First-principles data

GGA-PBEsol gives Hf substituting for Ta in TaV2Si6 [C222] (1 in 4) a DOS within ~0.4 eV of E_F of 0.397 states/eV per atom.

r²SCAN predicts that the (11-20) surface of CoNi2InSb [P-6m2] (8.2 Å film) has a calculated bandgap of 0.00 eV.

HSE predicts that YAgSeTe [Cmm2, no. 35] has a calculated max. energy gap near E_F of 1.381 eV and a calculated occupied-unoccupied gap of 1.381 eV.

PET-OMat-S (machine-learned potential) gives P(Al)^{0} (next to 1 P and 3 Sb) in Al5P2AsSb2 [Cm, no. 8] (30-atom supercell, elemental reference states) a defect formation enthalpy ΔH_f of 1.66 eV.

rVV10 predicts that Pd(Zr) in scheelite-type zirconium silicate (1 of 4 replaced) has a calculated max. energy gap near E_F of 2.494 eV and a calculated occupied-unoccupied gap of 1.161 eV. When undoped ZrSiO4 (amorphous) is measured, the band gap is 6.0 eV.

r²SCAN predicts that In(Hf)^{0} (next to 2 Hf, 2 In and 10 Zn) in Hf2Zn3In [Fmmm, no. 69] (36-atom supercell, elemental reference states) has a defect formation enthalpy ΔH_f of 1.31 eV.

PET-OMAD-S+D3(BJ) (machine-learned potential) predicts that AlPSe3 [R3] (remark: without LO-TO splitting) has an ω_max(Γ) of 400 cm-1.

GGA-PBEsol gives V(O)^{0} (next to 5 Mg and 1 Ni) in Mg6CoNiO8 [P4/mmm, no. 123] (cell size N_atoms = 32) (remark: doubtful: the moment doesn't fit the electron count, so bands are partly filled on this k-mesh) a DOS within ~0.4 eV of E_F of 0.289 states/eV per atom, a spin polarisation in the vicinity of the Fermi level of -72.07 %, a total spin magnetic moment of the cell of 5.57 μB and a maximum local spin moment of 2.291 μB.

GGA-PBEsol gives the (110) surface of InGaAsSb [P4mm, no. 99] (16.1 Å thick layer) (remark: doubtful) a work function φ of 4.32 eV.

r²SCAN predicts that As(Se) (next to 2 Al) in LaAlSe3 [C2/m, no. 12] (1 of 18 replaced) has a length of lattice vector a of 12.82 Å, a lattice parameter b of 9.222 Å, a cell length c of 4.514 Å, a mean distance between the dopant and its 2 nearest neighbours of 2.437 Å and a volume change per atom of 0.157 %.

WC predicts that Sr2RuCuO6 [R3] has a net magnetic moment μ of 0.10 μB per atom.

r²SCAN+rVV10 gives the (100) surface of iron(II) selenate (FeSeO4) [Pmn21, no. 31] (11.9 Å thick layer) (remark: not the ground state; doubtful: it includes the strain energy of another functional's geometry) a surface energy per unit area of 0.63 J/m².

GGA-PBEsol predicts that P substituting for N (site 2 of 3) in Ti8N4O [P-4m2] (1 in 8) has a DOS within ~0.4 eV of E_F of 0.624 states/eV per atom.

LAK gives the (110) surface of pyrite-type zinc peroxide (8.6 Å thick layer) an E_vac − E_VBM of 5.65 eV.

r²SCAN+SOC predicts that Cd substituting for Zn in Ba4AgZn [P4/mmm] (1 in 4) (remark: doubtful: it includes the strain energy of another functional's geometry) has a ΔE_sub of -0.29 eV.

MACE-MPA-0 (machine-learned potential) gives Mg8Ga [I4/mmm, no. 139] a bulk modulus B_0 of 37 GPa.

r²SCAN predicts that VTaO4 [I-4m2, no. 119] has a length of lattice vector a of 3.888 Å and a cell length c of 9.629 Å.

BLYP predicts that a neutral Ir vacancy in Ru2IrNiAl4 [R-3m] (32-atom cell, from the pure elements) (remark: doubtful: it includes the strain energy of another functional's geometry) has a defect formation enthalpy ΔH_f of 1.83 eV.

HSE gives Ti4MoNi [P4/mmm, no. 123] a DOS within ~0.2 eV of E_F of 1.004 states/eV per atom.

PET-MAD-S 1.6 (machine-learned potential) gives Cd substituting for Sn in La3NiSn [P63/mmc] (1 in 6) a ΔE_sub of 0.55 eV.

HSE predicts that V(Ge)^{0} (site 3 of 5) in SnGe5 [P-3m1, no. 164] (Sn-rich case, periodic cell with 36 atoms) (remark: doubtful: it includes the strain energy of another functional's geometry) has a defect formation enthalpy ΔH_f of 2.49 eV.

MACE-MPA-0 (machine-learned potential) gives Sb3Te2Se2 [C2/m] a bulk modulus B_0 of 16 GPa.

HISS gives V(Pt)^{0} (site 1 of 2) in Ba2Pt3 [C2/c, no. 15] (cell size N_atoms = 30) a DOS within ~0.4 eV of E_F of 0.236 states/eV per atom.

optB88-vdW gives Mg(Zn) in La2PdZn [P21/m, no. 11] (1 of 8 replaced) a DOS within ~0.4 eV of E_F of 0.966 states/eV per atom.